Computed values

According to DFT-PBE, Ni₃CuSnP₁₀ (space group R3m, rhombohedral) has a formation energy of -0.16 eV per atom.
At the DFT-PBEsol level, Pd₃Bi₂Se₂ (space group R3̄m, rhombohedral) shows a formation energy of -0.31 eV per atom.
According to DFT-r2SCAN, NaLiHgTe₂ (space group P4̄m2, tetragonal) (remark: doubtful: it includes the strain energy of another functional's geometry) has a formation energy of -0.66 eV per atom.
At the PBEsol+D3(BJ) level, CsRbAu₂ (space group P4/mmm, tetragonal) (remark: doubtful: it includes the strain energy of another functional's geometry) shows a formation energy of -0.04 eV per atom.
According to PBE+D3(BJ), Ag3CuBr4 (space group R-3m) (remark: doubtful: it includes the strain energy of another functional's geometry) has a formation energy of -0.37 eV per atom.
According to PET-MAD-S 1.6 (machine-learned potential), β-SnS (space group Cmcm) (remark: doubtful: it includes the strain energy of another functional's geometry) has a formation energy of -0.48 eV per atom. Experimentally, SnS (Pnma) has a formation enthalpy of -23 kcal/mol.
At the DFT-PBEsol level, Mn₂PdSSe₂ (space group P3m1, trigonal) shows a formation energy of -0.31 eV per atom.
At the DFT-PBEsol level, HfZrO₄ (space group Pc, monoclinic) shows a formation energy of -3.61 eV per atom.